Calculated properties

SrY₃Te₄ [Pm3̄m] | r²SCAN | polarization contrast in reflectance at 555 nm: 0 points
Hf₂CCl₂ [P3̄m1] | r²SCAN | polarization contrast in reflectance at 555 nm: 21 points
Cu₅S₂Cl₃ [Cm] | r²SCAN | polarization contrast in reflectance at 555 nm: 3 points
La₆Mg₂P₃S₄ [R3̄m] | r²SCAN+rVV10 | polarization contrast in reflectance at 555 nm: 2 points
La₄AsS₃ [I4/mmm] | r²SCAN | polarization contrast in reflectance at 555 nm: 0 points
K4Ba3Bi7O21 [R3] | r²SCAN+rVV10 | polarization contrast in reflectance at 555 nm: 0 points
K2GeH3 [P3m1] | r²SCAN | polarization contrast in reflectance at 555 nm: 32 points
SrPr3Te4 [Pm-3m] | r²SCAN | polarization contrast in reflectance at 555 nm: 0 points
Lu5Zr2TiN8 [R-3m] | r²SCAN | polarization contrast in reflectance at 555 nm: 8 points
Rb₅Ge₂H₄ [P1̄] | r²SCAN | polarization contrast in reflectance at 555 nm: 10 points
Mg₁₂GaP₃N₄ [P4/mmm] | r²SCAN | polarization contrast in reflectance at 555 nm: 6 points
ScTiN2 [R-3m] | r²SCAN | polarization contrast in reflectance at 555 nm: 2 points
Mg₆Ti₂TaO₅N₄ [P3̄m1] | r²SCAN | polarization contrast in reflectance at 555 nm: 64 points
Li₅Ti₈O₁₆ [P4̄2m], wavelength: 555, thickness: 200 | r²SCAN | polarization contrast in reflectance at 555 nm: 32 points
PbCuOSe [P4/nmm] | r²SCAN | polarization contrast in reflectance at 555 nm: 4 points
Bi₇Ga₂O₁₁ [Cc] | r²SCAN | polarization contrast in reflectance at 555 nm: 14 points
Rb2LiCu5Se6 [P-4m2] | r²SCAN | polarization contrast in reflectance at 555 nm: 1 points
W₂MoO₇F₂ [C2] | r²SCAN | polarization contrast in reflectance at 555 nm: 11 points
Sc2HfSe6 [P-31m] | r²SCAN+rVV10 | polarization contrast in reflectance at 555 nm: 2 points
Al₂WCN₂ [R3m] | r²SCAN | polarization contrast in reflectance at 555 nm: 14 points
Ba₉Sn₅Br₁₆ [P3m1] | r²SCAN | polarization contrast in reflectance at 555 nm: 2 points
Hf2Al3C4 [P63/mmc] | r²SCAN | polarization contrast in reflectance at 555 nm: 12 points
MgAl₂Zr₆N₉ [R3m] | r²SCAN | polarization contrast in reflectance at 555 nm: 2 points
Mg₂Hf₆CN₇ [Fm3̄m] | r²SCAN | polarization contrast in reflectance at 555 nm: 0 points
Y₄AsS₃ [I4/mmm] | r²SCAN | polarization contrast in reflectance at 555 nm: 5 points
Cu₇S₃Cl₄ [R3] | r²SCAN | polarization contrast in reflectance at 555 nm: 2 points
Zr3C2Cl2 [P-3m1] | r²SCAN | polarization contrast in reflectance at 555 nm: 5 points
Sc3ZrTiN5 [R3m] | r²SCAN | polarization contrast in reflectance at 555 nm: 3 points
Ti₇Si₄N₁₃ [R3̄m] | r²SCAN | polarization contrast in reflectance at 555 nm: 1 points
Rb₄K₄Pt [I4/m] | r²SCAN | polarization contrast in reflectance at 555 nm: 27 points
CaTm₅MgS₈ [Cmc2₁] | r²SCAN | polarization contrast in reflectance at 555 nm: 37 points
MgZr₂N₃ [Cmmm] | r²SCAN | polarization contrast in reflectance at 555 nm: 14 points